DFT results

CaAu [I41/amd] / DFT (PBE) / density ρ: 7.54 g/cm³ / decomposition energy (negative if stable): 22 meV atom⁻¹ / cohesive energy (E_coh): 3.27 eV atom⁻¹ / total DOS at the Fermi energy: 0.54 per eV per atom
ScSe3 [P21/m] / vdW-DF-cx / density ρ: 5.17 g/cm³ / decomposition energy (negative if stable): 103 meV atom⁻¹ / total DOS at the Fermi energy: 0.46 per eV per atom
AgPd2Re2 [No. 139] / r2SCAN meta-GGA / density ρ: 15.12 g/cm³ / decomposition energy (negative if stable): 103 meV atom⁻¹ / cohesive energy (E_coh): 5.19 eV atom⁻¹ / total DOS at the Fermi energy: 0.65 per eV per atom
Mg3Sc [No. 194] / r2SCAN meta-GGA / density ρ: 2.14 g/cm³ / decomposition energy (negative if stable): -8 meV atom⁻¹ / cohesive energy (E_coh): 2.32 eV atom⁻¹ / total DOS at the Fermi energy: 0.94 per eV per atom